Simulation summary

formula	system	theory	remark	dissolution energy (referenced to the free gas, negative if favorable) [eV]	zero-point energy correction to the solution energy [eV]
amorphous hydrogenated silicon carbide (a-SiC:H) containing 42 at.% hydrogen (Si40C44H60 model)	one He atom, at one cell's lowest site, centred 2.89 Å from the nearest atom of the undisturbed glass, closest contact He to H 2.89 Å	r²SCAN+rVV10	not checked against measurements; the glass is a bond-switching model	-0.04	0.01